Calculated properties

| Formula | Space group | System | Theory | Remark | Result |
|---|---|---|---|---|---|
| BaPdGe | P213 | (001) surface, 6.7 Å film | GGA-PBEsol | - | density of states within about 0.2 eV of the Fermi level 0.544 states/eV per atom |
| Mg2YCu2Ge2 | R-3m | (11-20) surface, 8.4 Å film | HSE | - | density of states within about 0.2 eV of the Fermi level 0.162 states/eV per atom |
| Nb2Co3Zn2 | R-3m, #166 | - | r²SCAN | - | density of states within about 0.2 eV of the Fermi level 0.456 states/eV per atom; spin polarisation near the Fermi level -0.91 %; largest spin moment on one atom 1.498 μB |
| LaZrPd2 | P4/mmm, #123 | (110) facet, t_film = 9.5 Å | r²SCAN | doubtful | density of states within about 0.2 eV of the Fermi level 0.850 states/eV per atom |
| MgYAu4Zn2 | R-3m, #166 | (11-20) facet, t_film = 6.7 Å | r²SCAN | doubtful | density of states within about 0.2 eV of the Fermi level 0.402 states/eV per atom |
| Ta2AgAl3 | P63/mmc | (10-10) surface, 9.0 Å film | HSE | - | density of states within about 0.2 eV of the Fermi level 0.314 states/eV per atom |
| BaMgPtGe2 | I-4m2 | (100) surface, 8.8 Å film | HSE03 | - | density of states within about 0.2 eV of the Fermi level 0.420 states/eV per atom |
| Nb3Ru4Al | P4/mmm, #123 | (110) facet, t_film = 6.5 Å | r2SCAN+SOC | - | density of states within about 0.2 eV of the Fermi level 0.640 states/eV per atom |
| Ag9Cu | Pmmm, #47 | (110) facet, t_film = 9.3 Å | r2SCAN+D3(BJ)-ATM | doubtful | density of states within about 0.2 eV of the Fermi level 0.398 states/eV per atom |
| Ti2Cr2C3N | R-3m | - | r2SCAN-L | - | density of states within about 0.2 eV of the Fermi level 0.487 states/eV per atom |
| Ti5Fe4Rh | P4/mmm, #123 | (110) facet, t_film = 8.3 Å | GGA-PBEsol | - | density of states within about 0.2 eV of the Fermi level 0.795 states/eV per atom; largest spin moment on one atom 0.252 μB |
| VCr8 | I4/mmm, #139 | - | HSE | - | density of states within about 0.2 eV of the Fermi level 0.390 states/eV per atom |
| FePt4Ni4 | I4/mmm, #139 | - | r²SCAN | - | density of states within about 0.2 eV of the Fermi level 0.614 states/eV per atom; spin polarisation near the Fermi level -51.38 %; largest spin moment on one atom 3.364 μB |
| ordered Hf0.2Ti0.8N | I4/mmm, #139 | - | AM05 | - | density of states within about 0.2 eV of the Fermi level 0.413 states/eV per atom |
| Zr6PdSe2 | P-62m | - | GGA-PBEsol | - | density of states within about 0.2 eV of the Fermi level 0.570 states/eV per atom; shear modulus (Hill average) 60.30 GPa; Young's modulus (Hill average) 156.9 GPa; elastic constant C11 211.0 GPa; elastic constant C12 90.40 GPa; elastic constant C13 97.24 GPa |
| Ti2Pt2Pd | P4/mbm, #127 | (100) facet, t_film = 14.6 Å | LDA | - | density of states within about 0.2 eV of the Fermi level 0.948 states/eV per atom |